Q: What does r²SCAN give for YPd2Pt (Cmcm)?
A: The energy released on N2 uptake is 0.76 eV per molecule and the relative mass taken up as N2 in the first step is 1.6 %.

Task: estimate the r²SCAN result for MgAgAs-type ErPtSb (species: N2, one step: N2).
Answer: energy released on N2 uptake 2.09 eV per molecule and relative mass taken up as N2 in the first step 2.4 %

Task: estimate the r²SCAN result for B2 MgAu.
Answer: energy released on N2 uptake 1.57 eV per molecule and relative mass taken up as N2 in the first step 2.8 %

Task: estimate the r2SCAN+rVV10 result for CaMn2Sb2 (P-3m1, trigonal).
Answer: energy released on N2 uptake 2.20 eV per molecule

Task: estimate the r2SCAN+rVV10 result for NdCuSb2 (P4/nmm, tetragonal).
Answer: energy released on N2 uptake 0.38 eV per molecule